Compound & Case & Functional & Remark & Result \\
\hline
Si(100)-(2×1):F with one F per dimer atom & etch step F2(g) → F (on a further Si and a further Si) + F (on the site's neighbour Si), with the surface's Si-Si parted (the first reaction of F2 near the C-Si back bond of (*Si)2(*SiF)CF; C in place of the reacting Si atom), 1.18 nm² surface cell & RPBE//r2SCAN+rVV10 & not checked against measurements & energy of adsorption before reaction (negative = favourable) 0.26 eV; ΔE_rxn from isolated reactants to product -5.08 eV \\
low-cristobalite SiO2(101) with 4.9 single silanol groups per square nanometre & reaction O-SiMe2(NMe2)* + O3 → O-SiMe2(NMeCH2-OOOH)* (oxidant's insertion; following O-H* + SiMe2(NMe2)2 → O-SiMe2(NMe2)* + HNMe2; the grafted Si is bonded to one O of the surface), 1.63 nm² surface cell & rev-vdW-DF2//r2SCAN+rVV10 & not checked against measurements; the surface has already gained unpaired spins & ΔE_ads before reaction (negative if bound) -0.37 eV \\